r²SCAN run on Nb4Co5Bi5 (I-4) finished: isochoric specific heat at 298 K = 0.191 J/(g K)
r2SCAN+U run on Fe3BO6 (Pnma) finished: isochoric specific heat at 298 K = 0.622 J/(g K)
r2SCAN+rVV10 run on BaSr4Te5 (I4/mmm) finished: isochoric specific heat at 298 K = 0.217 J/(g K)
r2SCAN+U run on CaMnO3 (R-3) finished: isochoric specific heat at 298 K = 0.651 J/(g K)